1. dysprosium orthogallate (DyGaO3) (Pnma): r2SCAN+rVV10 (remark: 4f moments left out) net magnetization 0.00 μ_B/atom
2. Mg3ZnGa3 (C2/m): DFT-PBEsol net magnetization 0.00 μ_B/atom
3. WO3 (P4/nmm): DFT-HSE06 net magnetization 0.00 μ_B/atom
4. Hg2CdZnS4 (I-42m): DFT-r2SCAN net magnetization 0.00 μ_B/atom